First-principles data

* bare amorphous Al2O3, ligand transfer O* + MoF6 → O-MoF5* + F*, which hands F to a top Al atom (originally bonded to 3 O), 1.11 nm² cell: r2SCAN+rVV10 (remark: one patch of a glass that a learned potential made) q_Bader(O, reacting atom) at the TS -1.24 e, q_Bader(Al, reacting atom) at the TS 2.59 e, q_Bader(Mo, reacting atom) at the TS 3.15 e, q_Bader(F, reacting atom) at the TS -0.85 e
* SiF3 adsorbed on a silicon-terminated TaSi2(10-12) slab precovered with 3.9 chlorine atoms per nm², 1.53 nm² cell: optB88-vdW//rev-vdW-DF2 (remark: the same calculation in rev-vdW-DF2 missed its lab check on clean surfaces) ΔE_form with HF, SiH4 and H2 gases as the energy reference -4.58 eV, adsorption energy difference from the bare surface (positive if weaker) 0.04 eV
* reactant-complex minimum on the gas-phase potential energy surface for the protolysis WBr5 + (CH3)2NNH2 → W(CH3N(CH3)NH)Br4 + HBr, doublet: PBE0-D3(BJ)//ωB97X-D3(BJ) (remark: not checked against measurements; strong spin-orbit coupling is left out) relative enthalpy ΔH at 298 K (isolated reactants taken as zero) -110.1 kJ/mol
* GaN, Al–N complex (Al(Ga)–N(i)), in its lowest form at each charge: r2SCAN meta-GGA (remark: not checked against measurements) lowest eigenvalue of the elastic dipole tensor in charge state 0 (positive for lattice expansion) 6.5 eV, intermediate eigenvalue of the elastic dipole tensor in charge state 0 (positive for lattice expansion) 9.8 eV, largest principal value of the elastic dipole tensor in charge state 0 (positive for lattice expansion) 16.5 eV
* an N vacancy with added 2 H near the interface of Al2O3 on Al0.25Ga0.75N(0001), 1.5 Å into the Al0.25Ga0.75N from interface 1, the Ga face, (0001), of Al0.25Ga0.75N against Al2O3: HSE06 hybrid DFT (remark: one site in one model) net spin magnetic moment in charge state -2 1 μB, Hirshfeld spin on the main spin-bearing atom, Ga, q = -2 0.17 μB
* SiO2(101) (α-cristobalite, 4.9 single silanols/nm²), reaction O-Al(iBu)2* + H → O-Al(iBu)* + isobutane (ligand's removal by a hydrogen atom; following O-H* + Al(iBu)3 → O-Al(iBu)2* + isobutane; the grafted Al is bonded to one O and one OH of the surface), 1.63 nm² cell: r2SCAN+rVV10 slab HOMO energy vs. vacuum after reaction (any gas-phase product removed) -4.24 eV, vacuum-referenced LUMO level of the slab after the step and desorption of any gaseous product -2.25 eV, Δμ_z per cell (z outward, surface after the step minus surface before, any gaseous product removed) 0.05 e Å
* CNH(a) → CN(a) + H(a) on the Pt(111) facet: harmonic transition-state theory on RPBE//rev-vdW-DF2 base-10 logarithm of the forward reaction rate constant in s⁻¹ at 200 °C -0.4, base-10 logarithm of the forward reaction rate constant in s⁻¹ at 300 °C 1.8, base-10 logarithm of the forward reaction rate constant in s⁻¹ at 400 °C 3.4, base-10 logarithm of the per-site reverse rate constant in s⁻¹ at 300 °C and unit coverages 7.5
* N vacancy close to the GaN(1-100)/Si3N4 interface, 4.4 Å into the GaN from interface 2, at a site bonded to 4 Ga, Fermi level at the VBM of GaN, against N2 molecules: r2SCAN meta-GGA (remark: one site in one model; not checked against measurements) formation energy for a defect charge of +1 1.87 eV, formation energy for a defect charge of 0 4.21 eV, formation energy for a defect charge of -1 6.73 eV
* AlSc (Pm-3m, No. 221), Sn incorporated on the Sc sublattice (Sn(Sc)), rich limits set by the pure elements or spontaneous vacancies, ignoring other compounds: optB86b-vdW on r2SCAN geometries (remark: not checked against measurements; may not be converged with the cell's size) solution energy of Sn under Sc-rich conditions, relative to bulk Sn 1.47 eV, solution energy of Sn under Al-rich conditions, relative to bulk Sn 0.52 eV
* dissociation of adsorbed Co(CH2CHCH2)(CO)3 into Co(CH2CHCH)(CO)3* and H* on Si-terminated CoSi2(111) bearing 5.4 CH3 per nm², 1.49 nm² cell: rev-vdW-DF2 (remark: the surface itself rearranges) TS C···H distance (bond cleavage) 1.45 Å, imaginary frequency of the transition state (magnitude, rigid slab) 1116 cm^-1, net charge on the adsorbate at the saddle point (Bader partitioning) -2.06 e, ZPE(TS) − ZPE(reactant state) -0.20 eV
* the reaction Al(CH3CH(CH2)CH3)Cl* → Al(CH3CH(CH2)CH3)* + Cl* on Al/Cu-terminated θ-CuAl2(101): optB88-vdW//rev-vdW-DF2 (remark: this method puts whole depositions too far uphill) reaction energy with each species adsorbed separately 0.13 eV
* amorphous InGaZnO4 of low density (4.75 g/cm³), O atom (neighbours Zn at 1.82 Å (which has 3 O), In at 2.07 Å (6 O), In at 2.12 Å (5 O)), defect-free, quenched sample 7, 1 eV broadening, energy scale calibrated to ZnO's measured peak: r2SCAN with half a core hole (remark: not checked against measurements; a learned potential made the glass) cross section at the 1st of 3 maxima in the O K-edge NEXAFS spectrum 0.97 Mb, maximum cross-section σ_max of O K-edge absorption peak 2 of 3 0.72 Mb, absolute height of the 3rd of 3 oxygen K-edge absorption peaks 0.77 Mb
* MoCl5 adsorbed on the Mo(321) surface precovered with 10.8 × 10^14 H atoms/cm², 1.11 nm² cell: RPBE//rev-vdW-DF2 (remark: the same calculation in rev-vdW-DF2 missed its lab check on clean surfaces; it may split as it lands; an adsorbed state may be short-lived) adsorption energy difference from the bare surface (positive if weaker) 1.91 eV
* the aqueous cleavage of the Si-O bond of Si(OH)3-OSO2OH (a cluster model of SiO2 in sulfuric acid) by OH⁻ with N(CH3)4⁺, 3 further explicit waters, etchant at 1 mol/L, its parts already together, associative path: r2SCAN-D4/SMD//B3LYP-D4 (remark: this method missed its lab check; rough, as its top isn't a saddle) Gibbs free energy of activation ΔG‡ at 25 °C for the greatest climb from the reactants or any previously reached minimum 43.9 kJ/mol, log₁₀(k_TST/s⁻¹) per bond (25 °C, [preassociated etchant] = 1 M) 5.1
* rhombohedral AlLaO3, N–N complex (N(O)–N(O)), charge +2, C1 symmetry, local vibrational mode: the only one, mainly a stretch of N-N: r2SCAN meta-GGA (remark: its lab check passed, but had no case like this) harmonic vibrational frequency 1415 cm^-1, harmonic frequency with ¹⁵N substituted for ¹⁴N at both N atoms of the defect 1368 cm^-1
* zincblende SZn, antisite S on the Zn sublattice (S(Zn)), net spin 0 μB at charge +2 and 1 μB at charge +1: r2SCAN meta-GGA (remark: the spin is unsure; one charge would lose its carrier to a band; such values missed their lab check) Franck–Condon relaxation energy in charge state +2 after a vertical transition from charge state +1 0.25 eV, Huang–Rhys factor S for relaxation in charge state +2 from the geometry of charge state +1 9.7, effective vibrational energy ħΩ of the charge +2 state along the +2/+1 configuration coordinate 21 meV, Franck–Condon relaxation energy in charge state +1 after a vertical transition from charge state +2 0.40 eV, Huang–Rhys factor S for relaxation in charge state +1 from the geometry of charge state +2 16, effective vibrational energy ħΩ of the charge +1 state along the +2/+1 configuration coordinate 22 meV
* sinoite (N2OSi2), vanadium incorporated on the Si sublattice, charge 0, spin 1/2, about C1 symmetry, nucleus: Si with 1 O at 1.62 Å and 3 N at 1.71 to 1.73 Å, 3.16 Å from the atom with the most spin: PBEsol on HSE06 geometries N↑ − N↓ in the atom's Voronoi cell 0.008 electrons
* intermediate in the aqueous oxidation of the Si-H bond of Si(SiH3)(OH)2-H (a cluster model of silicon) by ClO⁻, 3 further explicit waters, etchant at 1 mol/L, multistep oxidation; at this point: adduct: ωB97M-V/SMD//B3LYP-D4 Si–H(leaving group) Wiberg bond index 0.82, IAO partial charge of the central Si 1.20 e, charge of the departing H atom in the intrinsic atomic orbital basis -0.21 e
* silicon (001) (clean, 2x1 reconstruction), band of the antisymmetric C-H stretch of CH3 bonded to Si (2 modes per cell) at the reacting site after the step SiH3CH3(g) → SiH2CH3* + H* (at the two atoms of one dimer (bare Si and bare Ge)), 2.4 nm² cell: r2SCAN+rVV10 (remark: not checked against measurements; the product may have lower forms) infrared intensity per cell for polarization perpendicular to the surface 2.7 km/mol
* aqueous half-reaction [Ru(NH3)2(H2O)4]⁴⁺ + e⁻ ⇌ [Ru(NH3)2(H2O)4]³⁺: ωB97M-V/SMD//B3LYP-D4 with 12 explicit outer waters (remark: the method's mean absolute error on like measurements is 0.19 V) standard-state reduction potential referenced to SHE 2.12 V
* amorphous indium zinc oxide with an atomic In:Zn ratio of 5:1, O atom (bonded to 4 In; 3.95 Å from the defect) at an O vacancy holding two H (charge +2; as one H on metal and a hydroxyl; the missing O was bonded to 3 In; nearest metals In at 1.9 Å, In at 2.2 Å, In at 2.7 Å, In at 3.1 Å and In at 3.3 Å): r2SCAN meta-GGA (remark: such values missed their lab check; a learned potential made the glass) C_Q (e²qQ/h) of ¹⁷O 0.99 MHz, η_Q 0.87
* aqueous WO2(OH)-OWO2OH + H2PO4⁻ reaction (W–O cleavage, WO3 cluster model), 3 further explicit waters, etchant at 1 mol/L, a path on which the metal first binds the new group: ωB97M-V/SMD//B3LYP-D4 (remark: this method missed its lab check; includes the metal's uptake of water; the metal may hold too few waters; forms with a further bridge, which can be much lower, were left out) ΔG(separated reactants → product complex) at 25 °C -53.1 kJ/mol
* amorphous Ga-Zn oxide (Ga:Zn = 1:2), O atom (bonded to 1 Ga and 3 Zn; 2.91 Å from the defect) at interstitial H (charge -1; as H on metal; nearest metals Zn at 1.7 Å, Zn at 1.8 Å, Zn at 1.9 Å, Zn at 2.6 Å and Zn at 3.3 Å): LAK on r2SCAN geometries (remark: such values missed their lab check; a learned potential made the glass; usually not the lowest form at this charge) C_Q (e²qQ/h) of ¹⁷O -2.60 MHz
* Mn at the Ru(0001)/Ti(0001) coincidence interface, one solute atom per 1.01 nm², matched at 16:13 surface cells, rotated by 13.9°, Ti strained by 2.2% and 2.2%: DFT (PBEsol) (remark: the same calculation in r2SCAN missed its lab check; an idealized interface, with no sites tried inside the Ti; the conductor would break within itself first) free-surface minus interface segregation energy per solute atom (Rice-Wang, negative = embrittling), with the solute on the Ti fracture surface 0.94 eV